Computed values

At the MS2 level, Al3La [Pm-3m] (remark: doubtful) shows a density of electronic states g(E) within roughly 0.2 eV on either side of the Fermi level of 0.449 states/eV per atom and a Fermi velocity averaged over the Fermi surface of 6.109 10⁵ m/s.
At the DFT (r2SCAN) level, Li2Cd2PBi [R3m] shows a density of electronic states g(E) within roughly 0.2 eV on either side of the Fermi level of 0.025 states/eV per atom.